Simulation summary

Crystal	Space group	Theory	Birefringence at 285 nm (if below the direct band gap)	sub-direct-gap refractive index n(285 nm)
CsTaMoO6	Ima2, no. 46	r2SCAN with independent particles and G0W0's gap, at 285 nm	0.388	2.81